Computed values

crystal; space group; case; method; result
Ga₃SbN₄; P-43m, No. 215; -; r2SCAN+D3(BJ); theoretical band-gap energy 0.00 eV
ordered Si₀.₅Ge₀.₂₅Sn₀.₂₅; P3m1, No. 156; +0.75% uniaxial strain parallel to [11-20]; PBE; "strain energy per atom 0.457 meV/atom; tension-positive uniaxial stress 0.840 GPa"
InGa3Se2S2; P3m1; at 4 GPa; GW (G0W0 from PBEsol); theoretical Eg (direct) 1.945 eV
ZrWMoC₂; R3m, No. 160; -; PBE; out-of-plane (c-axis) ρλ product 10.51 10⁻¹⁶ Ω m²